## MnPtRh2O6 [No. 146]
r2SCAN+U results
bulk modulus B0: 216 GPa

## RbNi3O6 [C2/m], temperature: 300
Boltzmann equation in PET-OMat, on a structure that the potential relaxed and DFT didn't results
coherence fraction κC/κL at 300 K (MLIP, BTE): 6.06 %
four-phonon scattering fraction for heat-carrying phonons at 300 K (BTE, MLIP): 5.7 %
phonon mean free path at which the normalized cumulative κL reaches 0.5 (BTE with an MLFF, T = 300 K): 9.1 nm
a-axis lattice thermal conductivity at 300 K (BTE, machine-learned potential): 7.95 W m⁻¹ K⁻¹
lattice contribution to the thermal conductivity along b at 300 K (Boltzmann transport, ML interatomic potential): 9.42 W m⁻¹ K⁻¹
MLIP-based BTE lattice thermal conductivity along c at 300 K: 1.45 W m⁻¹ K⁻¹

## Ir4Ga5P [No. 33], (102) facet
PBEsol results
surface energy per unit area: 1.8 J/m²

## Hg2In4O2SeS4Cl2 [No. 6]
r2SCAN+rVV10 with the gap of HSE06, with independent particles results
film extinction coefficient at 193 nm: 1.22
refractive index n of the film at 193 nm: 2.21

## Nb4Be2C5 [No. 164]
r2SCAN results
volume per atom: 10 Å³ per atom

## CaSnTe2 [No. 12]
QSGW with the vertex results
bandgap Eg (QSGW + vertex): 1.57 eV
vertex-corrected QSGW direct band gap: 1.57 eV

## Mg3Rh4Al [No. 166]
r2SCAN results
magnetization M: 0.0 μ_B/atom

## VS3 [No. 1]
r2SCAN results
E_form: -0.8 eV/atom